DFT results

Task: estimate the rev-vdW-DF2 result for Si(CH3)3(OC(CH3)(CHC(CH3)(O)))* → Si(CH3)2(OC(CH3)(CHC(CH3)(O)))* + CH3* on the Ru(0001) surface.
Answer: transition-state Si–C bond length for the bond being broken 2.02 angstrom, rigid-slab imaginary frequency at the first-order saddle point, given as a positive number 194 1/cm, net atomic Bader charges summed over the adsorbate in the transition state -0.72 e and zero-point vibrational energy correction to the forward reaction barrier -0.05 eV

Task: estimate the rev-vdW-DF2 result for cyclo[CH(SiCl2)CHCHCHCH]* → Cp(ads) + SiCl2* on the Si-terminated (111) surface of CoSi2.
Answer: transition-state Si–C bond length for the bond being broken 2.48 angstrom, rigid-slab imaginary frequency at the first-order saddle point, given as a positive number 188 1/cm, net atomic Bader charges summed over the adsorbate in the transition state -0.63 e and zero-point vibrational energy correction to the forward reaction barrier -0.05 eV

Q: What does rev-vdW-DF2 give for cyclo[CH(SiH3)CHCHCHCH]* → Cp(ads) + SiH3* on the Si-terminated (111) surface of NiSi2?
A: The transition-state Si–C bond length for the bond being broken is 2.20 angstrom, the rigid-slab imaginary frequency at the first-order saddle point, given as a positive number is 244 1/cm, the net atomic Bader charges summed over the adsorbate in the transition state is -0.39 e and the zero-point vibrational energy correction to the forward reaction barrier is -0.05 eV.